DFT results

crystal, space group, system, method, remark, result
asymmetric 70° (10 -6 -4 1)/(8 -6 -2 -9) grain boundary in hcp Ru, -, -, r2SCAN + Landauer transport, this method missed its lab check, specific resistance 0.760 fΩ m²; mean electron reflection probability (incident from the (10 -6 -4 1) grain) 51.6 %; mean electron reflection probability (incident from the (8 -6 -2 -9) grain) 57.4 %; Landauer conductance per area 0.7176 ×10¹⁵ S/m²
F occupying the oxygen site in amorphous 5:1:6 In-Ga-Zn oxide, -, -, DFT (r2SCAN), a learned potential made the glass; not checked against measurements, "standard deviation over sites of the reaction energy of filling the O vacancy (from ½F2, charge 0 when empty and +1 when filled, Fermi level at the conduction band minimum) 0.44 eV"
Y, "P6₃/mmc, No. 194", slip by 1/3[2-1-10] on the (0001) plane, LDA on r2SCAN geometries, not checked against measurements, unstable stacking fault energy (relaxed only along the normal) 336 mJ/m²
Cl–Si(100)(2×1) with one Si–Cl bond per dimer atom, -, "surface Si atom (bonded to Cl and 2 Si, and to C of the adsorbate; 1.8 Å below the adsorbate-free surface's top heavy atom) beside reacted benzaldehyde (inserted into a surface Si-Si bond), coverage 0.85 per nm²", PBEsol ΔSCF on r2SCAN+rVV10 geometries, "its lab check passed, but had no case like this; other products may be lower", "core-level Si 2p3/2 binding energy (from the vacuum level of the adsorbate-free surface, calibrated to one measured line) 105.75 eV; core-level Si 2p3/2 binding-energy shift (relative to the substrate's own line) 0.74 eV"
the reaction Al(CH3CH(CH2)CH3)F2* → AlF2* + CH3CH(CH2)CH3* on Al/Ni-terminated NiAl(110), -, -, rev-vdW-DF2, this method puts whole depositions too far uphill, reaction energy (each species adsorbed separately) 0.67 eV
the gas-phase dissociative ionization e⁻ + Sn(OMe)4 → Sn(OMe)3⁺ + OCH3 + 2 e⁻, -, -, B2GP-PLYP-D3(BJ)//ωB97X-D3(BJ), not checked against measurements, thermochemical threshold energy at 0 K 10.64 eV
"O-covered Al(110) at a coverage of 17.8 O atoms/nm², starting from the clean surface", -, 0.90 nm² cell, r2SCAN+rVV10, "a rebuilt layer, which a real surface needn't reach; from a provisional projection", mean O-Al ICOHP (added O bonded to 3 Al) -5.32 eV; mean O-Al bond order ICOBI (added O bonded to 3 Al) 0.52
cyclo[C(C)CCHCHCH]* on Rh(111), -, -, rev-vdW-DF2, -, shortest bond from adsorbate C to surface Rh 1.97 Å; longest C-C bond length within the adsorbate 1.48 Å; C-H bond length within the adsorbate 1.09 Å